CsRbIn2Cl8 in #82
functional: r2SCAN+rVV10
theoretical E_g: 4.31 eV

Na3AlBi2 in #72
functional: HSE06
theoretical E_g: 0.70 eV

Sr4P2Se in #227
functional: HSE06
theoretical E_g: 1.82 eV

CaSn2As2 in #166
functional: HSE06
theoretical E_g: 0.00 eV

Li3NdPm2Te6 in #12
functional: HSE06
remark: 4f levels left out
theoretical E_g: 1.33 eV

Cs2PuBr5Cl in #107
functional: HSE06
theoretical E_g: 2.40 eV

dolomite-type BaTi(BO3)2 in R-3
functional: HSE06
theoretical E_g: 4.24 eV

Mg5In4Sn2 in #55
functional: r2SCAN
theoretical E_g: 0.00 eV

AgInBr4 in #112
functional: HSE06
theoretical E_g: 3.31 eV

C8H16N6O6S2 in P-1
functional: HSE06
theoretical E_g: 5.33 eV

Y3NiRh2In3 in #189
functional: r2SCAN
theoretical E_g: 0.00 eV

CrGe2F6 in #15
functional: r2SCAN+U+rVV10
theoretical E_g: 1.91 eV

La2ZnHfO6 in #148
functional: HSE06
theoretical E_g: 5.96 eV

MnCl3 in #2
functional: HSE06
theoretical E_g: 2.20 eV

YCrPoO6 in #163
functional: HSE06
theoretical E_g: 1.95 eV

Ca2CrN3 in C2/c
functional: HSE06
theoretical E_g: 1.37 eV